Compound; Symmetry; Method; Remark; net magnetization [Bohr magnetons per atom]
MnCs2Se2; Ibam, no. 72; PBE; -; 0.00
sodium lanthanum oxide; C2/m, no. 12; r2SCAN; -; 0.00
YNH2Te; Pnma, no. 62; r²SCAN+rVV10; -; 0.00
V2Mn3Li2Cl12; C2/m, no. 12; PBE; -; 0.00
BC4; R-3m, no. 166; PBE; -; 0.00
TiKSe2; R-3m, no. 166; r2SCAN; the magnetic order is undecided; 0.00
potassium germanium bromide; Cmc21, no. 36; r²SCAN+rVV10; -; 0.00
Nb4O5Cl8; C2, no. 5; r²SCAN+rVV10; -; 0.00
CrScK2F6; Fm-3m, no. 225; r²SCAN+U; the magnetic order is undecided; 0.50
Ga2AlCrO6; Cmc21; r²SCAN+U; -; 0.00
WV2O6; P42/mnm, no. 136; r2SCAN; -; 0.00
FeMn2Sb; Cmcm, no. 63; r2SCAN; -; 2.47
AgTi6S12; C2/m; r2SCAN; -; 0.00
AuTcTi2; Fm-3m, no. 225; r2SCAN; -; 0.00
RbLuO4; I-42d, no. 122; r2SCAN; -; 0.00
Sn2GaSr; P4/nmm, no. 129; r2SCAN; -; 0.00
Mn2LaF7; I4/mmm, no. 139; r2SCAN; -; 0.00
Ru2NdBaO6; P4/mmm, no. 123; PBE; 4f moments left out; 0.00
V2Nb4K4O17; P3m1, no. 156; r2SCAN; -; 0.00
Co4Mn11O24; Cm; r²SCAN+U; -; 0.64
Dy4O7BCl; P21/c, no. 14; r²SCAN+rVV10; 4f moments left out; 0.00
Co3Y2Si8; I4mm, no. 107; r2SCAN; -; 0.00
double perovskite OsYSr2O6; -; r2SCAN; -; 0.00
CuRhTi3; I4mm, no. 107; r2SCAN; -; 0.00